Computed values

With HSE06 hybrid DFT, we obtain for an As dangling bond (backed by one As, one Ga and one In) with added Cl near the interface of Al2O3 on As-terminated In0.5Ga0.5As(001) (0.9 Å into the In0.5Ga0.5As from interface 1, the upper As-terminated (001) face of In0.5Ga0.5As against Al2O3) (remark: one site in one model; one charge is only metastable; a lower structure may be missing; the passivant doesn't stay bonded at the defect; the defect moves or rebonds away from this site; a nearby site is lower; a lower state of another sort isn't counted; this method missed its lab check) a (0/-1) charge transition level above the VBM of In<sub>0.5</sub>Ga<sub>0.5</sub>As of -0.15 eV.